Within r²SCAN+rVV10, Rb4Mg3Cl10 (I4/mmm) is found to have an enthalpy of formation of -2.3 eV atom⁻¹.